- amorphous InGaZnO4 (cooled at 3 K/ps), Zn atom (bonded to 4 O at 1.87 to 2.13 Å), defect-free, quenched sample 2: DFT-r2SCAN (remark: such values missed their lab check; a learned potential made the glass) quadrupole coupling C_Q of ⁶⁷Zn 27.7 MHz, field-gradient asymmetry η 0.49